With LDA, we obtain for an As dopant on a Si site (site 4 of 4) in trigonal ordered Sn0.125Ge0.625Si0.25 (P3m1) (1 in every 12 substituted) (remark: doubtful: it includes the strain energy of another functional's geometry) a ΔE_sub of 0.41 eV.
Calculations on the (010) surface of orthorhombic NiRu4 (Immm) (5.5 Å thick film) with PBEsol yield a vacuum work function of 5.01 eV.
Calculations on rhombohedral AgSbSn2 (R-3m) with PBEsol yield an elastic stiffness coefficient c13 of 56.88 GPa, an elastic stiffness coefficient c33 of 68.57 GPa, an elastic stiffness coefficient c44 of 38.16 GPa, a Poisson's ratio ν_H in the Hill approximation of 0.382, a longitudinal sound velocity v_l (polycrystalline) of 3.294 km/s and a transverse elastic wave velocity in the polycrystal of 1.440 km/s.
Calculations on Fe substituting for V in alpha-V2O5 (Pmmn) (1 in 8) with HSE06 yield a computed largest spacing between adjacent energy levels near the Fermi level of 2.571 eV, a computed energy of the lowest unoccupied state relative to the highest occupied state of 2.571 eV, a total spin magnetic moment of the cell of 3 μ_B and a largest local spin magnetic moment μ_spin of 2.090 μ_B. As measured, undoped V2O5 (Pmmn) has a band gap of 2.24 eV (single crystal).
Calculations on trigonal BaI2 (P31m) with r2SCAN yield a computed largest spacing between adjacent energy levels near the Fermi level of 3.481 eV and a computed energy of the lowest unoccupied state relative to the highest occupied state of 3.481 eV.
With WC, we obtain for monoclinic BrIK (C2/m) an electron band mass of 0.77 m₀.
Calculations on a S dopant on a Se site (3-fold site) in a sheet of HfSe3 (1 in every 48 substituted) with HISS yield an EA of 4.54 eV.
Calculations on the (001) surface of monoclinic Al2Pt8Rh (C2/m) (17.7 Å thick film) with HSEsol yield a vacuum work function of 4.95 eV.